Simulation summary

Formula & Space group & System & Method & Remark & Result & experiment \\
\hline
Mn2ScB6 & Immm & - & PBEsol & - & density of states within about 0.2 eV of the Fermi energy 0.395 states/eV per atom; near-EF spin polarization 22.94 %; largest single-site spin moment (m_max) 0.506 Bohr magnetons & - \\
RePtS2Se2 & Cm & - & r2SCAN+rVV10 & - & density of states within about 0.2 eV of the Fermi energy 0.614 states/eV per atom & - \\
CoPt3 & Pm-3m & - & MS-PBEl & - & density of states within about 0.2 eV of the Fermi energy 1.360 states/eV per atom; mean carrier speed at the Fermi energy 3.278 10⁵ m/s; near-EF spin polarization -49.19 %; largest single-site spin moment (m_max) 2.185 Bohr magnetons & ordered moment = 1.64 μB (L1_2 ordered, for Co, bulk, chemically ordered, polarized neutron scattering) \\
Ni2Co3Ru & Amm2 & - & LDA & - & density of states within about 0.2 eV of the Fermi energy 1.301 states/eV per atom; near-EF spin polarization -21.29 %; largest single-site spin moment (m_max) 1.367 Bohr magnetons & - \\
Sn2MgSb2 & R-3m & constrained to the MgSn2As2 lattice & PBEsol+SOC & - & density of states within about 0.2 eV of the Fermi energy 0.309 states/eV per atom & - \\
AlCo2AgTe4 & I-42m & - & HSE06 & not the ground state; doubtful: it relaxed to a cell whose proportions differ from the given one's by over 8% & density of states within about 0.2 eV of the Fermi energy 0.438 states/eV per atom & - \\
Ga2Ni2LaMg & P-3m1 & (0001) plane strained biaxially by +2.4% & PBEsol & - & density of states within about 0.2 eV of the Fermi energy 0.663 states/eV per atom; average in-plane stress (tensile positive) 4.538 GPa & - \\
Ga3Zr & I4/mmm & - & LDA (VWN) & - & density of states within about 0.2 eV of the Fermi energy 0.284 states/eV per atom; mean carrier speed at the Fermi energy 7.275 10⁵ m/s & - \\
Ir2NpSi2 & P4/nmm & under uniaxial strain of +1.5% in the [001] direction & r2SCAN & not the ground state & density of states within about 0.2 eV of the Fermi energy 0.761 states/eV per atom; near-EF spin polarization 42.87 %; largest single-site spin moment (m_max) 3.475 Bohr magnetons; E_strain 2.531 meV atom⁻¹; uniaxial stress (tension positive) 3.175 GPa & - \\
CdTlSbS & R3m & - & WC & - & density of states within about 0.2 eV of the Fermi energy 0.079 states/eV per atom & - \\
SnTe2 & P63mc & - & MS-B86bl & - & density of states within about 0.2 eV of the Fermi energy 0.431 states/eV per atom & - \\
Sr3Cd2SnGe & Imm2 & - & PBEsol & - & density of states within about 0.2 eV of the Fermi energy 0.639 states/eV per atom & - \\
NbZrBa2O6 & P4/mmm & - & AM05 & - & density of states within about 0.2 eV of the Fermi energy 0.248 states/eV per atom & - \\
orthorhombic MoSrO3 & - & shear strain of +2.25% between the [100] and [001] directions & r2SCAN & doubtful & density of states within about 0.2 eV of the Fermi energy 0.410 states/eV per atom & - \\
Ga4Co2Sc & I4/mmm & under an applied pressure of 8 GPa & PBEsol & - & density of states within about 0.2 eV of the Fermi energy 0.777 states/eV per atom; near-EF spin polarization 0.67 %; largest single-site spin moment (m_max) 0.092 Bohr magnetons & - \\
Al2In3N4Sb & R3m & under an applied pressure of 1.5 GPa & r2SCAN & - & density of states within about 0.2 eV of the Fermi energy 0.115 states/eV per atom & - \\
CuNi6Mn & P4/mmm & - & HSE06 & - & density of states within about 0.2 eV of the Fermi energy 0.470 states/eV per atom; near-EF spin polarization -44.32 %; largest single-site spin moment (m_max) 3.986 Bohr magnetons & - \\
Cu3Au-type Pt3Ti & - & under uniaxial strain of -3% in the [110] direction & WC & doubtful & density of states within about 0.2 eV of the Fermi energy 0.485 states/eV per atom & - \\
FeBe5 & F-43m & - & optB88-vdW+SOC & - & density of states within about 0.2 eV of the Fermi energy 0.538 states/eV per atom; largest single-site spin moment (m_max) 1.249 Bohr magnetons; maximum absolute local orbital moment 0.100 Bohr magnetons & - \\
Ru3Ge & P63/mmc & constrained to the Fe3Ge lattice & PBEsol+SOC & - & density of states within about 0.2 eV of the Fermi energy 1.462 states/eV per atom & - \\
Ga2Y2Ge2N & I4/mmm & constrained to the Y2Sc2Ge2N lattice & r2SCAN & - & density of states within about 0.2 eV of the Fermi energy 0.297 states/eV per atom & - \\
ZnCd2Sb2 & P3m1 & - & LDA & - & density of states within about 0.2 eV of the Fermi energy 0.305 states/eV per atom & - \\
Sr2Zn3Al5 & P-4m2 & -3% biaxial strain in the (110) plane & HSE06 & doubtful & density of states within about 0.2 eV of the Fermi energy 0.302 states/eV per atom & - \\
Pt2AgCu3 & P4/mmm & - & PBEsol+SOC & - & density of states within about 0.2 eV of the Fermi energy 0.565 states/eV per atom & - \\